First-principles data

| Compound | Space group | System | Theory | Remark | Result |
|---|---|---|---|---|---|
| Si(001)-(2×1) with H on the surrounding sites and one subsurface Ge atom right under the reaction site | - | reaction Cl* + H* → HCl(g) (recombinative desorption) at neighbouring atoms of two dimers in one row (Si-Cl and Si-H), 2.36 nm² cell | r²SCAN+rVV10 | - | ZPE correction to Ea -0.08 eV; ΔE_ZPE of the reaction, with the products at infinite separation -0.08 eV |
| tetragonal Ni2LiP2 | I4/mmm, No. 139 | r2SCAN structure | PBEsol + Boltzmann transport with a constant mean free path | not checked against measurements | Δρ⊥/ρ0 (orbital, averaged over three axes, Bλ = 100 T·nm) 1.1 %; Δρ⊥/ρ0 (orbital, averaged over three axes, Bλ = 1000 T·nm) 31 %; orbital Δρ/ρ (B ∥ I, three-axis average, Bℓ = 100 T nm) 0.55 %; orbital Δρ/ρ (B ∥ I, three-axis average, Bℓ = 1000 T nm) 16 % |
| F atom loss from gas-phase SeO2F⁻ to give SeO2⁻ | - | - | ωB97M-V//ωB97X-D3(BJ) | not checked against measurements | D(0 K) 4.27 eV |
| reaction Al(CH3CH(CH2)CH3)(Cp)* → Al(Cp)* + CH3CH(CH2)CH3* on Al-terminated Al3Ta(110) | - | - | rev-vdW-DF2 | this method puts whole depositions too far uphill | reaction energy relative to isolated adsorbed species, without coadsorbate interactions 0.17 eV |
| an isolated pair of neutral Ge and Rh atoms | - | lowest electronic state found, relative to the separate atoms | scalar-relativistic r²SCAN | not checked against measurements | interaction energy at a separation of 1.3 Å 34.92 eV; interaction energy at a separation of 1.4 Å 19.82 eV; interaction energy at a separation of 1.5 Å 10.33 eV; interaction energy at a separation of 1.6 Å 4.383 eV; interaction energy at a separation of 1.8 Å -1.515 eV; interaction energy at a separation of 2 Å -3.383 eV |
| CH3C adsorbed on Al/Ni-terminated NiAl(110) | - | 0.94 nm² cell | RPBE//rev-vdW-DF2 | not checked against measurements | adlayer formation energy per adsorbate at 1.1/nm², with gaseous CH4 and H2 as reference states 2.74 eV; adlayer formation energy per adsorbate at 2.1/nm², with gaseous CH4 and H2 as reference states 2.77 eV; adlayer formation energy per adsorbate at 3.2/nm², with gaseous CH4 and H2 as reference states 2.82 eV; adlayer formation energy per adsorbate at 4.3/nm², with gaseous CH4 and H2 as reference states 2.88 eV; adlayer formation energy per adsorbate at 5.3/nm², with gaseous CH4 and H2 as reference states 2.92 eV; adlayer formation energy per adsorbate at 6.4/nm², with gaseous CH4 and H2 as reference states 2.95 eV |
| amorphous In-Zn oxide (In:Zn = 1:3) | - | O atom (bonded to 3 In and 1 Zn; 2.27 Å from the defect) at interstitial H (charge +1; as a hydroxyl; nearest metals Zn at 2.4 Å, Zn at 2.4 Å, Zn at 2.4 Å, In at 2.5 Å and In at 2.7 Å) | LAK on r²SCAN geometries | such values missed their lab check; a learned potential made the glass | oxygen-17 quadrupolar coupling C_Q 1.90 MHz |
| α-cristobalite SiO2(101) with 4.9 single silanols per nm² | - | etch step (*NH)(*O)2SiF + H(g) → (*O)2SiHF + *NH• (H• breaking the Si-N back bond, from the Si side; NH in place of one of the site's O neighbours), 1.63 nm² cell | rev-vdW-DF2//r²SCAN+rVV10 | r2SCAN+rVV10 missed its lab check on barriers; semilocal DFT tends to lower or remove radicals' barriers; the saddle may be that of another motion | activation energy from the adsorbed state 1.57 eV; transition state energy with respect to the separated reactants 1.50 eV; highest overall barrier between any state and a later state on the energy profile 1.57 eV |
| aqueous-phase deprotonation [Cu(C6H5N3)(H2O)5]²⁺ → [Cu(C6H4N3)(H2O)4]⁺ + H⁺ + H2O | - | ligand, in any protonation state: benzotriazole | ωB97M-V/SMD//B3LYP-D4 with no outer waters and a literature proton hydration energy | this method missed its lab check; the method's mean absolute error on like measurements is 4.1 log units; a structure keeps a stray imaginary mode | pK_a at 25 °C 2.3; standard reaction free energy ΔG° at 25 °C 13.4 kJ mol⁻¹ |
| Al(CH3)I2(ads) → Al(CH3)I(ads) + I(ads) on Al-terminated γ-TiAl(110) | - | - | rev-vdW-DF2 | this method puts whole depositions too far uphill | reaction energy relative to isolated adsorbed species, without coadsorbate interactions 0.00 eV |
| clean TiN(100) | - | reaction Hf(NEtMe)4 → Hf(NEtMe)3* + NEtMe* (dissociative adsorption), 1.16 nm² cell | RPBE//r²SCAN+rVV10 | r2SCAN+rVV10 missed its lab check on barriers; crowded by its periodic images; its electronic state is in doubt | activation energy from the adsorbed state 1.07 eV; energetic span δE, max(Ej − Ei) with state j after state i 2.39 eV |
| Li interstitial defect in hydrogenated a-C with 36 at.% H | - | charge +1, mean over cells | HSE06 on r²SCAN geometries | not checked against measurements; the glass is a bond-switching model | diffusion barrier for 10 Å of travel starting at the global-minimum site 1.12 eV |
| EtOH adsorbed on β-Si3N4(0001) with 6.0 F and 6.0 NH per nm² | - | coverage 0.67 per nm², intact | RPA@PBEsol//r²SCAN+rVV10 | not checked against measurements | adsorption energy (negative if bound) -0.44 eV |
| Si(100)-2×1 surface saturated with H–Si–Si–OH dimers, all oriented the same way within a row | - | C atom (in C5H8O2; bonded to 2 C and O) of reacted acetylacetone (enol) (inserted into a surface Si-Si bond), coverage 0.85 per nm² | r²SCAN on r²SCAN+rVV10 geometries | other products may be lower | Bader atomic charge q(C) in the electronic ground state 0.27 e; Bader charge on C in the core-hole state, including the charge of the hole -0.63 e; core-hole-induced increase in the adsorbate's Bader electron count (overestimates CT) 0.23 |
| a bilayer of α-In2Se3 (fourfold side up) on α-In2Se3 (fourfold side down) in AbBcA BaCcB stacking | - | under a vertical pressure of 2 GPa, sites lettered from the bottom, anions in capitals | HSE06-D3(BJ) on r²SCAN+rVV10 geometries | not checked against measurements; a layer's own planes slip at some shifts, so it may keep its form only by symmetry | electrostatic potential of the top vacuum region relative to the bottom one 28.3 mV |
| monoclinic Hg2AsF6 | C2/m, No. 12 | r2SCAN structure, axes a < c < b | PBEsol + Boltzmann transport with a constant mean free path | not checked against measurements; without dispersion, so weakly bound layers or chains may lie too far apart | Δρ⊥/ρ0 (orbital, averaged over three axes, Bλ = 100 T·nm) 0.22 %; Δρ⊥/ρ0 (orbital, averaged over three axes, Bλ = 1000 T·nm) 22 %; orbital Δρ/ρ (B ∥ I, three-axis average, Bℓ = 100 T nm) 0.011 %; orbital Δρ/ρ (B ∥ I, three-axis average, Bℓ = 1000 T nm) 0.66 % |